Calculated properties

Formula  Space group  experimental value  Functional  Refractive index at 589 nm for light polarized along a  RI at 589 nm (along b)  n (E ∥ c, λ = 589 nm)
CaNi(AsO4)(OH)  P212121  refractive index 1.77 (nickelaustinite, at 589 nm, least principal value, natural, contains some Cu, Zn, Fe, Mg, Co)  r2SCAN+U shifted to the HSE06 gap  1.82  1.81  1.84